1. monoclinic yttrium oxide (C2/m): SevenNet-l3i5 (machine-learned potential) enthalpy of formation -3.51 eV per atom [lab value: Y2O3 (Ia-3): formation enthalpy -1900 kJ/mol (298 K)]
2. D022 VAl3 (I4/mmm), W substituting for Al (site 2 of 2), 16.7% W: DFT-PBEsol density of electronic states g(E) within roughly 0.4 eV on either side of the Fermi level 0.677 states/eV per atom
3. strontium magnesium hydride (SrMg₂H₆) (P3̄1m), Ca substituting for Mg (Ca_{Mg}), 1-in-6 replacement: DFT-r2SCAN computed largest gap near EF 3.323 eV, computed energy of the lowest unoccupied state relative to the highest occupied state 3.323 eV
4. ScHfSn (P4/nmm), (100) surface, 10.5 Å film: PET-OMat-S (machine-learned potential) surface energy 1.46 J m-2
5. Ta₆C₃N (R3), Ge substituting for C (Ge_{C}) (site 3 of 3), 1-in-12 replacement: DFT-r2SCAN density of electronic states g(E) within roughly 0.4 eV on either side of the Fermi level 0.362 states/eV per atom
6. Pd5Se8 (I-4m2), neutral Pd-on-Se antisite (3-fold site), 26-atom cell: DFT-PBEsol density of electronic states g(E) within roughly 0.4 eV on either side of the Fermi level 0.463 states/eV per atom
7. Na₃GaF₆ (sodium hexafluorogallate) (R3̄), Ge substituting for Ga (Ge_{Ga}), 1-in-4 replacement: r²SCAN+rVV10 total magnetic moment per cell 1 Bohr magnetons, maximum site-projected spin moment 0.254 Bohr magnetons
8. KRuTeO6 (P312), (11-20) surface, 5.2 Å film: SevenNet-0 (machine-learned potential) (remark: not the ground state) surface energy 0.46 J m-2
9. CdIn₄P₄S (R3m): GW (G0W0@PBE) computed largest gap near EF 1.038 eV, computed energy of the lowest unoccupied state relative to the highest occupied state 1.038 eV
10. V8Cr (I4/mmm), (101) surface, 5.6 Å film: HISS density of electronic states g(E) within roughly 0.2 eV on either side of the Fermi level 0.616 states/eV per atom
11. Ba-Ca-Au-Sn compound Ba₂CaAu₃Sn₄ (P4̄m2): SG4 density of electronic states g(E) within roughly 0.4 eV on either side of the Fermi level 0.514 states/eV per atom
12. Cr-Rh compound CrRh₂ (Cmcm), (010) surface, 20.5 Å thick film: DFT (LDA) WF 5.35 eV